Simulation summary

formula & symmetry & system & theory & result \\
\hline
orthorhombic magnesium metasilicate perovskite(001) & - & terminated by 2 O, with O beneath & r2SCAN & filled surface-state level above Ev 0.50 eV; unoccupied surface-state depth (Ec − Ess) 1.06 eV; isotropic surface stress f (tensile positive) -5.9 N/m \\
gallium orthovanadate(201̄) & C2/m & O-terminated, with V and O beneath, from the bulk band edges & HSE06 & electron affinity (EA) 3.84 eV \\
Mg₂SnSiP₄ & I4̄ & Si/Sn site exchange, charge: 0 & r2SCAN & swap energy ΔE_swap for two nearby atoms 0.21 eV \\
BaNi₂(AsO₄)₂(0001) & R3̄ & terminated by half a layer of Ba, with O beneath, from the bulk band edges & HSE06 & E_vac − E_VBM 5.94 eV \\